{"compound": "Sr₂AgSn₃", "space_group": "Pmm2, No. 25", "method": "r²SCAN", "per-atom electron population of the occupied Ag(4d) states": 9.8, "mean energy of the filled silver 4d states measured from the Fermi level [eV]": -5.15, "per-atom electron population of the occupied Sn(5s) states": 1.5, "mean energy of the filled tin 5s states measured from the Fermi level [eV]": -7.58, "per-atom electron population of the occupied Sn(5p) states": 3.4, "mean energy of the filled tin 5p states measured from the Fermi level [eV]": -2.33}
{"compound": "Ba₂TbNbO₆", "space_group": "I4/m, No. 87", "method": "r²SCAN shifted to the HSE06 gap", "refractive index extrapolated to infinite wavelength": 2.06, "electronic contribution to the dielectric constant": 4.23, "index of refraction n for 589 nm light": 2.11, "long-wavelength refractive-index anisotropy": 0.009, "birefringence value (Δn) at λ = 589 nm": 0.010, "Abbe number Vd": 31}
{"compound": "ZrCu₈In₃", "space_group": "P3m1, No. 156", "method": "r²SCAN", "ρ × λ (worst axis) [×10⁻¹⁶ Ω m²]": 23.4}
{"compound": "Ac6NpO12", "space_group": "R-3", "method": "HSE", "calculated band gap Eg [eV]": 3.67}